In-Ga-Zn oxide (amorphous, 5:1:6 metal atomic ratio), O atom (bonded to 2 In and 1 Zn; 2.61 Å from the defect) at an O vacancy holding two H (charge 0; as two H on metals; the missing O was bonded to 3 In; nearest metals In at 2.0 Å, In at 2.4 Å, In at 2.5 Å, In at 2.6 Å and In at 3.1 Å) | HSE06 on r2SCAN geometries (remark: such values missed their lab check; a learned potential made the glass; includes a lasting rearrangement of the glass) | ¹⁷O quadrupole coupling constant (C_Q): 5.30 MHz
a-In-Ga-O (cation ratio In:Ga = 1:5), O atom (bonded to 1 In and 2 Ga at 1.86 to 2.15 Å), defect-free, quenched sample 1 | LAK on r2SCAN geometries (remark: such values missed their lab check; a learned potential made the glass) | ¹⁷O quadrupole coupling constant (C_Q): 6.38 MHz
non-crystalline InGaZnO₄, O atom (bonded to 2 In, 1 Ga and 1 Zn at 1.85 to 2.42 Å), defect-free, quenched sample 6 | r²SCAN (remark: such values missed their lab check; a learned potential made the glass) | ¹⁷O quadrupole coupling constant (C_Q): -2.81 MHz | asymmetry ηQ of the quadrupole coupling tensor: 0.63
In-Ga-Zn oxide (amorphous, 2:1:1 metal atomic ratio), O atom (bonded to 2 In and 1 Ga; 3.27 Å from the defect) at interstitial H (charge +1; as a hydroxyl; nearest metals In at 2.6 Å, Ga at 2.6 Å, In at 2.7 Å, Ga at 2.8 Å and In at 2.8 Å) | HSE06 on r2SCAN geometries (remark: such values missed their lab check; a learned potential made the glass) | ¹⁷O quadrupole coupling constant (C_Q): 3.64 MHz
In-Ga-Zn oxide (amorphous, 2:1:2 metal atomic ratio), O atom (bonded to 2 In, 1 Ga and 1 Zn at 2.03 to 2.18 Å), defect-free, quenched sample 1 | r²SCAN (remark: such values missed their lab check; a learned potential made the glass) | ¹⁷O quadrupole coupling constant (C_Q): -2.93 MHz | asymmetry ηQ of the quadrupole coupling tensor: 0.61
amorphous In-Ga-Zn oxide (In:Ga:Zn = 1:1:2), O atom (bonded to 2 In and 1 Ga at 1.84 to 2.14 Å), defect-free, quenched sample 3 | r²SCAN (remark: such values missed their lab check; a learned potential made the glass) | ¹⁷O quadrupole coupling constant (C_Q): 5.41 MHz | asymmetry ηQ of the quadrupole coupling tensor: 0.39
non-crystalline Ga₂O₃, O atom (bonded to 3 Ga at 1.82 to 1.95 Å), defect-free, quenched sample 3 | r2SCAN with semicore states (remark: such values missed their lab check; a learned potential made the glass) | ¹⁷O quadrupole coupling constant (C_Q): 3.38 MHz
In-Ga-Zn oxide (amorphous, 3:2:1 metal atomic ratio), O atom (bonded to 3 In and 1 Ga; 2.97 Å from the defect) at interstitial H (charge -1; as a hydroxyl; nearest metals Zn at 2.5 Å, Ga at 2.5 Å, In at 2.7 Å, In at 2.8 Å and Ga at 3.0 Å) | r²SCAN (remark: such values missed their lab check; a learned potential made the glass; metals trap two of the electrons, and in HSE06 such forms are almost never as stable as charge +1; the sign means little, as η is near 1) | ¹⁷O quadrupole coupling constant (C_Q): 2.06 MHz | asymmetry ηQ of the quadrupole coupling tensor: 0.95
In-Ga-Zn oxide (amorphous, 1:3:6 metal atomic ratio), O atom (bonded to 1 Ga and 2 Zn; 2.64 Å from the defect) at an O vacancy (charge 0; the missing O was bonded to 2 Ga and 1 Zn; nearest metals Ga at 1.3 Å, Ga at 1.3 Å, Zn at 3.0 Å, Zn at 3.0 Å and Zn at 3.5 Å) | HSE06 on r2SCAN geometries (remark: such values missed their lab check; a learned potential made the glass; includes a lasting rearrangement of the glass) | ¹⁷O quadrupole coupling constant (C_Q): 4.54 MHz
amorphous In-Ga-Zn oxide (In:Ga:Zn = 2:2:1), O atom (bonded to 2 Ga and 1 Zn at 1.86 to 2.13 Å), defect-free, quenched sample 2 | HSE06 on r2SCAN geometries (remark: such values missed their lab check; a learned potential made the glass) | ¹⁷O quadrupole coupling constant (C_Q): 4.84 MHz
amorphous In-Zn oxide (In:Zn = 2:1), O atom (bonded to 4 In at 2.06 to 2.23 Å), defect-free, quenched sample 1 | HSE06 on r2SCAN geometries (remark: such values missed their lab check; a learned potential made the glass) | ¹⁷O quadrupole coupling constant (C_Q): -2.44 MHz
In-Ga-Zn oxide (amorphous, 1:4:1 metal atomic ratio), O atom (neighbours Ga at 1.86 Å (which has 5 O), Ga at 2.05 Å (5 O), In at 2.13 Å (5 O); 1.92 Å from the defect) at an O vacancy (charge +2; the missing O was bonded to 3 Ga; nearest metals Ga at 1.8 Å, Ga at 2.1 Å, Ga at 2.3 Å, In at 2.8 Å and Ga at 3.3 Å) | r²SCAN (remark: such values missed their lab check; a learned potential made the glass; includes a lasting rearrangement of the glass) | ¹⁷O quadrupole coupling constant (C_Q): 4.55 MHz | asymmetry ηQ of the quadrupole coupling tensor: 0.68
amorphous In-Zn oxide (In:Zn = 5:1), O atom (bonded to 3 In; 3.28 Å from the defect) at interstitial H (charge +1; as a hydroxyl; nearest metals In at 2.6 Å, In at 2.7 Å, In at 2.7 Å, In at 2.8 Å and In at 3.0 Å) | LAK on r2SCAN geometries (remark: such values missed their lab check; a learned potential made the glass) | ¹⁷O quadrupole coupling constant (C_Q): 5.18 MHz
a-In-Ga-O (cation ratio In:Ga = 3:1), O atom (bonded to 3 In; 3.10 Å from the defect) at an O vacancy holding two H (charge +2; as one H on metal and a hydroxyl; the missing O was bonded to 2 In and 2 Ga; nearest metals Ga at 2.0 Å, In at 2.2 Å, Ga at 2.2 Å, In at 2.7 Å and Ga at 3.4 Å) | r²SCAN (remark: such values missed their lab check; a learned potential made the glass) | ¹⁷O quadrupole coupling constant (C_Q): -3.28 MHz | asymmetry ηQ of the quadrupole coupling tensor: 0.53
amorphous In-Ga-Zn oxide (In:Ga:Zn = 4:2:3), O atom (bonded to 1 In, 1 Ga and 1 Zn; 3.70 Å from the defect) at an O vacancy (charge +2; the missing O was bonded to 2 In and 2 Zn; nearest metals Zn at 2.3 Å, In at 2.5 Å, Zn at 2.6 Å, In at 3.1 Å and In at 3.3 Å) | r²SCAN (remark: such values missed their lab check; a learned potential made the glass) | ¹⁷O quadrupole coupling constant (C_Q): 4.20 MHz | asymmetry ηQ of the quadrupole coupling tensor: 0.29
In-Ga-Zn oxide (amorphous, 4:1:1 metal atomic ratio), O atom (bonded to 2 In and 2 Zn; 3.40 Å from the defect) at an O vacancy (charge 0; the missing O was bonded to 3 In and 1 Ga; nearest metals Ga at 1.5 Å, In at 1.8 Å, In at 2.3 Å, In at 2.8 Å and In at 3.8 Å) | r²SCAN (remark: such values missed their lab check; a learned potential made the glass) | ¹⁷O quadrupole coupling constant (C_Q): 2.51 MHz | asymmetry ηQ of the quadrupole coupling tensor: 0.04
In-Ga-Zn oxide (amorphous, 2:3:1 metal atomic ratio), O atom (bonded to 3 Ga; 2.63 Å from the defect) at an O vacancy holding one H (charge +1; as H on metal; the missing O was bonded to 1 In and 2 Ga; nearest metals Ga at 2.0 Å, In at 2.0 Å, Ga at 2.4 Å, Ga at 3.5 Å and Zn at 3.5 Å) | HSE06 on r2SCAN geometries (remark: such values missed their lab check; a learned potential made the glass) | ¹⁷O quadrupole coupling constant (C_Q): 5.74 MHz
amorphous In-Zn oxide (In:Zn = 1:3), O atom (bonded to 1 In and 3 Zn; 2.91 Å from the defect) at an O vacancy holding two H (charge 0; as two H on metals; the missing O was bonded to 2 In and 2 Zn; nearest metals Zn at 1.9 Å, Zn at 2.3 Å, In at 2.4 Å, In at 2.6 Å and Zn at 2.7 Å) | HSE06 on r2SCAN geometries (remark: such values missed their lab check; a learned potential made the glass; includes a lasting rearrangement of the glass; the sign means little, as η is near 1) | ¹⁷O quadrupole coupling constant (C_Q): 2.13 MHz
amorphous In2O3, O atom (bonded to 3 In; 2.65 Å from the defect) at an O vacancy (charge 0; the missing O was bonded to 3 In; nearest metals In at 1.9 Å, In at 2.4 Å, In at 3.1 Å, In at 3.7 Å and In at 3.8 Å) | r²SCAN (remark: such values missed their lab check; a learned potential made the glass; the structure isn't a minimum in HSE06; it may ionize in a larger cell; includes a lasting rearrangement of the glass) | ¹⁷O quadrupole coupling constant (C_Q): 3.69 MHz | asymmetry ηQ of the quadrupole coupling tensor: 0.66
amorphous In-Zn oxide (In:Zn = 1:1), O atom (of a hydroxyl; neighbours In at 2.20 Å (which has 4 O), In at 2.24 Å (6 O), In at 2.27 Å (5 O); H at 1.007 Å; 1.01 Å from the defect) at interstitial H (charge -1; as a hydroxyl; nearest metals Zn at 2.3 Å, In at 2.5 Å, In at 2.6 Å, In at 2.8 Å and In at 2.8 Å) | r²SCAN (remark: such values missed their lab check; a learned potential made the glass; metals trap two of the electrons, and in HSE06 such forms are almost never as stable as charge +1; includes a lasting rearrangement of the glass) | ¹⁷O quadrupole coupling constant (C_Q): -4.05 MHz | asymmetry ηQ of the quadrupole coupling tensor: 0.52
a-In-Zn-O (cation ratio In:Zn = 1:5), O atom (bonded to 4 Zn; 2.71 Å from the defect) at interstitial H (charge +1; as a hydroxyl; nearest metals Zn at 2.4 Å, Zn at 2.5 Å, Zn at 2.5 Å, Zn at 2.6 Å and Zn at 2.7 Å) | HSE06 on r2SCAN geometries (remark: such values missed their lab check; a learned potential made the glass; includes a lasting rearrangement of the glass) | ¹⁷O quadrupole coupling constant (C_Q): 2.32 MHz
a-Ga-Zn-O (cation ratio Ga:Zn = 5:1), O atom (bonded to 3 Ga; to 4 Ga without the defect; 3.98 Å from the defect) at interstitial H (charge -1; as a hydroxyl; nearest metals Ga at 2.3 Å, Ga at 2.4 Å, Ga at 2.4 Å, Ga at 2.9 Å and Ga at 3.0 Å) | LAK on r2SCAN geometries (remark: such values missed their lab check; a learned potential made the glass; metals trap two of the electrons, and in HSE06 such forms are almost never as stable as charge +1) | ¹⁷O quadrupole coupling constant (C_Q): 5.72 MHz
amorphous In-Ga-Zn oxide (In:Ga:Zn = 1:2:1), O atom (bonded to 2 In and 1 Ga; 3.18 Å from the defect) at interstitial H (charge -1; as H on metal; nearest metals Ga at 1.7 Å, In at 2.1 Å, In at 2.4 Å, Zn at 2.8 Å and In at 3.0 Å) | LAK on r2SCAN geometries (remark: such values missed their lab check; a learned potential made the glass; usually not the lowest form at this charge; includes a lasting rearrangement of the glass) | ¹⁷O quadrupole coupling constant (C_Q): 4.57 MHz
In-Ga-Zn oxide (amorphous, 5:1:3 metal atomic ratio), O atom (bonded to 3 In and 1 Zn; to 4 In without the defect; 1.46 Å from the defect) at an O vacancy holding one H (charge +1; as H on metal; the missing O was bonded to 3 In and 1 Zn; nearest metals Zn at 1.6 Å, In at 2.1 Å, In at 2.6 Å, Zn at 3.0 Å and In at 3.0 Å) | HSE06 on r2SCAN geometries (remark: such values missed their lab check; a learned potential made the glass; the sign means little, as η is near 1) | ¹⁷O quadrupole coupling constant (C_Q): 3.22 MHz
amorphous Ga-Zn oxide (Ga:Zn = 2:1), O atom (bonded to 2 Ga and 1 Zn; 3.72 Å from the defect) at an O vacancy holding two H (charge 0; as two H on metals; the missing O was bonded to 3 Ga; nearest metals Ga at 1.9 Å, Ga at 2.0 Å, Ga at 2.4 Å, Ga at 3.3 Å and Ga at 3.4 Å) | LAK on r2SCAN geometries (remark: such values missed their lab check; a learned potential made the glass) | ¹⁷O quadrupole coupling constant (C_Q): 5.99 MHz
In-Ga-Zn oxide (amorphous, 3:1:1 metal atomic ratio), O atom (bonded to 3 In and 1 Ga; 2.66 Å from the defect) at an O vacancy (charge 0; the missing O was bonded to 3 In; nearest metals In at 1.7 Å, In at 1.8 Å, In at 2.2 Å, In at 3.2 Å and Ga at 3.6 Å) | HSE06 on r2SCAN geometries (remark: such values missed their lab check; a learned potential made the glass) | ¹⁷O quadrupole coupling constant (C_Q): 2.69 MHz